CuBe2O3 (P4_2/mmc) by r²SCAN+U → magnetic moment 0.00 μB per atom
CaSnN2 (Fd-3m), temperature: 600, bands: hse06, carriers: holes, doping: 19 by strained cells' stresses (r²SCAN) → longitudinal modulus CL as entered in AMSET 297 GPa
SrHg3Ti4O12 (P6_3/mcm) by r²SCAN → calculated band gap Eg 2.13 eV
Zr2NbAl (Cmcm), (001)-oriented surface by r²SCAN → E_surf 1.92 J/m2
β-brass (CuZn) (Pm-3m) by fully quasi-harmonic phonons in HSE06 (with r²SCAN's k-mesh correction) → directionally averaged coefficient of linear thermal expansion at 300 K from HSE06 within the full quasiharmonic approximation 24.4 ppm/°C
AgAlSe2 (P212121) by HSE06 → calculated band gap Eg 2.53 eV; vs experiment: AgAlSe2 (chalcopyrite, I-42d): band gap = 2.55 eV
K2CdZnP2 (Pmma) by r²SCAN+rVV10 → compression modulus 39 GPa
GeTe (P63mc), carriers: holes by HSE06 → smallest principal hole effective mass (HSE06) 0.17 m_0, maximum effective mass of holes over all directions with the HSE06 hybrid functional 0.69 m_0, assured DOS mass md* for holes from HSE06 0.56 m_0, Nv*K* for holes (HSE06) 4.0, assured hole complexity factor calculated with the HSE06 hybrid functional 4.0, HSE06 minimum direct VB1–VB2 splitting near the VBM 0.16 eV
LaYNi2O7 (Imma) by r²SCAN+U → cell volume per atom 11.4 Å³ per atom
Mg3AlN3 (R3m) by r²SCAN with the gap of HSE06, with independent particles → extinction coefficient κ of the film at a wavelength of 193 nm 1.09, film refractive index at 193 nm 2.36
Pd7AuGe (Imm2) by r²SCAN → calculated band gap Eg 0.00 eV
LiUF6 (R-3) by r²SCAN+U → calculated minimum direct energy gap 2.99 eV
Sn6SiO8 (P63mc) by r²SCAN → volumetric mass density 5.24 g cm⁻³, ΔE vs. competing phases 45 meV atom⁻¹, cohesive energy Ec 4.81 eV/atom
CoPtO3 (R-3) by r²SCAN+U → compression modulus 191 GPa
Sc3Sb2Te (P6_3/mmc) by r²SCAN+rVV10 → compression modulus 72 GPa
alpha-Bi2O3 (P21/c) by r²SCANh, of the electrons alone, at long wavelengths → birefringence magnitude 0.152, refr. index 2.347; vs experiment: refractive index = 2.45 (at 589 nm)